First-principles data

rev-vdW-DF2 in Quantum ESPRESSO on VASP's geometries run on antiparallel bilayer of boron phosphide on WS2 midway between AbA Ba and AbA Cb stacking, stacking written from the bottom layer up, anion sites capitalized, lattice mismatch fully accommodated by strain (remark: not checked against measurements; sensitive to the choice of valence shells) finished: energy relative to AbA Ba stacking = -5.30 meV per unit cell
r²SCAN-D4//ωB97X-D3(BJ) run on e + InCl₃(OH₂) → H₂O + InCl₃+ + 2e (dissociative ionization, gas phase) (remark: not checked against measurements) finished: Eth (thermochemical, 0 K) = 11.60 eV
DFT-PBEsol run on Ta_6 supported on hydroxylated α-Al₂O₃ (0001) with 15.3 bridging OH/nm², prior to any reaction with the substrate (remark: the same calculation in r2SCAN+rVV10 missed its lab check; may include a change of the surface itself; rests on an intact structure that is metastable against reacting with the surface; the flat form isn't level) finished: energy of the heaped or upright form less the flat-lying form = -3.73 eV
rev-vdW-DF2 run on decomposition of surface-bound BHF₂ to surface-bound BF₂ and hydrogen adatom on Ru(0001) finished: B–H distance in the transition state, breaking bond = 1.85 Å, absolute value of the transition-state imaginary frequency, frozen slab = 374 cm⁻¹, net atomic Bader charges summed over the adsorbate in the transition state = -0.29 e
CCSD(T)//ωB97X-D3(BJ) run on TaCl(NH₂) + Cl channel of gas-phase TaCl₂(NH₂) dissociation (remark: not checked against measurements; a ground state's spin is unsure) finished: bond dissociation energy at 0 K = 4.84 eV
transition-state theory on r²SCAN+rVV10 run on amorphous SiO₂ with 4.1 × 10¹⁴ F atoms/cm², etch step (*O)SiF3 + HF(g) → *OH + SiF4(g) (HF breaking the last Si-O back bond; once the site has reacted with 1 HF), initial d(Si-F) = 1.56, 1.57, 1.57 Å and d(Si-O) = 1.61 Å at the reacting Si, 1.61 Å bond broken, cell area 1.45 nm² (remark: this method missed its lab check on barriers; one patch of a glass that a learned potential made; one site of one small amorphous model; the surface is metastable, as it has a lower form) finished: log₁₀[r(1 Torr, 25 °C)/s⁻¹] for reaction from the gas phase (r per free site) = -9.2, log₁₀[r(1 Torr, 250 °C)/s⁻¹] for reaction from the gas phase (r per free site) = -4.2, log₁₀[r(1 Torr, 600 °C)/s⁻¹] for reaction from the gas phase (r per free site) = -1.5, log10 of the rate constant in s⁻¹ for reaction from the adsorbed state at 25 °C = -3.8, log10 of the rate constant in s⁻¹ for reaction from the adsorbed state at 250 °C = 2.6
ωB97X-D3(BJ) run on gaseous Nb(NtBu)(NEt2), name: (tert-butylimido)(diethylamido)niobium (remark: a ground state's spin is unsure) finished: net atomic charge of niobium in the Hirshfeld scheme = 0.48 e, Hirshfeld (stockholder) charge of the t-BuN moiety = -0.32 e, Hirshfeld partial charge on the diethylamino group = -0.16 e, Nb Hirshfeld spin population = 1.93, Hirshfeld ρ_spin(NtBu) = -0.03, Hirshfeld ρ_spin(NEt2) = 0.10
r²SCAN + Landauer transport run on interface formed by the (0001) surface of hcp ruthenium and the (111) surface of fcc rhodium, the lowest in energy of 3 small samples, listed from the bottom up, strained by up to 0.3%, close-packed rows parallel, with about 50% of the atoms exchanged at random between the two interfacial planes (remark: this method missed its lab check on sharp joins of pure metals; the mixing is imposed, and needn't be stable; it has moments that may be an artifact) finished: area-specific resistance = 0.306 fΩ m², mean electron reflectance for upward incidence from the lower Ru = 28.8 %, mean electron reflection probability for incidence from the upper Rh = 45.2 %, Landauer conductance per unit area = 1.208 ×10¹⁵ S/m²
ωB97M-V/C-PCM//B3LYP-D4 run on H₃PO₄ attack on a SiF₃-OSi(OH)F₂ cluster representing SiO₂ with Si–O bond rupture in aqueous medium, 3 additional explicit water molecules, 1 M etchant, associative mechanism (remark: this method missed its lab check; the vibrations don't confirm a saddle) finished: Gibbs energy of activation for TS1 measured from the separated reactants (Si-O formation and H transfer, 25 °C) = 38.7 kJ/mol
DFT-r2SCAN run on Si₂ON₂ [Cmc2₁], sulfur on the oxygen site finished: number of unpaired electrons in the +1 charge state = 1, number of unpaired electrons in the 0 charge state = 0.0, number of unpaired electrons in the -2 charge state = 0.0
rev-vdW-DF2 run on surface reaction Si₂H₆* + Cl* ⟶ SiH₃SiH₂* + HCl* on the Ni/Si-terminated NiSi(111) slab finished: Si–H distance in the transition state, breaking bond = 2.02 Å, H-Cl bond length in the transition state (forming bond) = 1.67 Å, absolute value of the transition-state imaginary frequency, frozen slab = 845 cm⁻¹, net atomic Bader charges summed over the adsorbate in the transition state = -0.31 e, ZPE(TS) − ZPE(reactant state) = -0.10 eV
transition-state theory on rev-vdW-DF2//r²SCAN+rVV10 run on bare tungsten(110), reaction BuNH2 → C4H10N* + H* (by N-H scission; BuNH2 = butylamine), in-plane cell area 1.13 nm², pressure of the gas 10 Pa (remark: this method missed its lab check on sticking probabilities; with estimated vibrations) finished: log k (base 10, k in s⁻¹) for the surface reaction from the adsorbed state at 250 °C = 5.1
DD-r²SCAN run on c-Si, single vacancy paired with interstitial fluorine, spin-polarized, total moment 1 μB at charge state 0 and 2 μB at charge state -1 (remark: the spin is unsure) finished: acceptor level (0/−) above Ev = 0.88 eV, acceptor level (0/−) below Ec = 0.27 eV
ωB97X-D3(BJ) run on transition state for the gas-phase ligand-exchange reaction Rh(CH₂CHCH₂)₃ + AlH₃ → RhH(CH₂CHCH₂)₂ + AlH₂(CH₂CHCH₂), spin multiplicity 1, reaction step 1/2 finished: magnitude of the imaginary vibrational frequency = 226 cm⁻¹, rhodium–aluminum interatomic distance for the additional bond joining the reactants = 3.21 Å, Mayer bond order (MBO) of the additional Rh–Al bond linking the reactants = 0.13, Hirshfeld partial charge summed over the first reactant's atoms = 0.40 e
r²SCAN+rVV10 run on adsorbed Au monomer on clean θ-TaN(0001) (Ta-terminated), prior to any reaction with the substrate (remark: this method missed its lab check; the program warned about an electronic state; the slab's magnetism may be an artefact) finished: adatom binding energy Eb, free-atom reference (positive = bound) = 4.72 eV
DFT-r2SCAN run on amorphous In₂O₃, In atom (neighbours O at 2.12, 2.13, 2.17, 2.19, 2.20 and 2.36 Å; nearest metal In at 3.22 Å; 3.09 Å from the defect) at interstitial H (charge +1; as a hydroxyl; nearest metals In at 2.5 Å, In at 2.6 Å, In at 2.9 Å, In at 3.1 Å and In at 3.3 Å) (remark: such values missed their lab check, which had only other elements; a learned potential made the glass; the structure isn't a minimum in HSE06) finished: ¹¹⁵In quadrupolar coupling constant C_Q = 176 MHz, asymmetry parameter of the nuclear quadrupole interaction = 0.30
ωB97M-V//PBE0-D3(BJ) run on gas-phase reaction SiMe3Cl → SiMe3 + Cl finished: BDE at 298 K = 501.9 kJ/mol, reaction Gibbs free energy at 298 K and 1 bar = 460 kJ/mol, reaction Gibbs free energy at 500 K and 1 bar = 432 kJ/mol, reaction Gibbs free energy at 700 K and 1 bar = 404 kJ/mol
RPBE//r²SCAN+rVV10 run on otherwise clean 2×1 Si₀.₂₅Ge₀.₇₅(001), reaction Cl* + H* → HCl(g) (recombinative desorption) at the two atoms of one dimer (Si-Cl and Si-H), 2.51 nm² simulation cell (remark: not checked against measurements; one random arrangement of the alloy) finished: reaction energy to the separated products = 2.24 eV
r²SCAN + Boltzmann transport with a constant mean free path run on Pd2B [Pnnm], r2SCAN structure, axes c < a < b (remark: not checked against measurements) finished: orbital contribution to the transverse MR ratio (3-axis avg., B·λ = 100 T·nm) = 0.42 %, orbital contribution to the transverse MR ratio (3-axis avg., B·λ = 1000 T·nm) = 15 %, orbital Δρ∥/ρ0 averaged over three axes at Bℓ = 100 T·nm = 0.15 %, orbital Δρ∥/ρ0 averaged over three axes at Bℓ = 1000 T·nm = 6.6 %
DFT-r2SCAN run on amorphous In-Ga-Zn-O (In:Ga:Zn = 2:2:1), O atom (bonded to 1 Ga and 2 Zn; 3.39 Å from the defect) at interstitial H (charge -1; as H on metal; nearest metals Zn at 1.7 Å, Ga at 1.7 Å, Ga at 3.1 Å, Ga at 3.4 Å and Zn at 3.5 Å) (remark: such values missed their lab check; a learned potential made the glass; usually not the lowest form at this charge) finished: ¹⁷O QCC (C_Q) = 3.81 MHz, asymmetry parameter of the nuclear quadrupole interaction = 0.65
r²SCAN-D4//ωB97X-D3(BJ) run on gas-phase electron–MoF₃Cl₃ collision process yielding the MoF₃Cl₂⁺ fragment ion, a neutral Cl atom and 2 free electrons (remark: not checked against measurements) finished: Eth (thermochemical, 0 K) = 11.29 eV
DFT-r2SCAN run on amorphous InGaZnO4, In atom (bonded to 6 O; 3.74 Å from the defect) at interstitial H (charge -1; as H on metal; nearest metals Ga at 1.7 Å, Zn at 1.8 Å, Ga at 2.9 Å, Zn at 2.9 Å and Ga at 3.2 Å) (remark: such values missed their lab check, which had only other elements; a learned potential made the glass; usually not the lowest form at this charge) finished: ¹¹⁵In quadrupolar coupling constant C_Q = 204 MHz, asymmetry parameter of the nuclear quadrupole interaction = 0.03
r²SCAN ΔSCF run on amorphous In-Ga-Zn-O (In:Ga:Zn = 2:1:1), O atom (neighbours Ga at 1.85 Å (which has 4 O), Zn at 1.95 Å (4 O), Zn at 2.05 Å (5 O), Zn at 2.07 Å (4 O); 2.57 Å from the defect) at interstitial H (charge -1; as H on metal; nearest metals Zn at 1.7 Å, Zn at 1.8 Å, In at 2.1 Å, In at 3.1 Å and In at 3.3 Å) (remark: not checked against measurements; a learned potential made the glass; usually not the lowest form at this charge; without the cell's charged background, about 0.2 eV higher per unit of positive charge) finished: oxygen 1s core-level binding energy minus its mean value in the film without defects = 0.26 eV
transition-state theory on rev-vdW-DF2//r²SCAN+rVV10 run on bare copper(111), Co(CO)3(NO) adsorbed, 0.88 nm² periodic slab model (remark: this method missed its lab check on desorption) finished: log10 k_des (k_des in s⁻¹) for desorption of the intact molecule at 150 °C = 12.9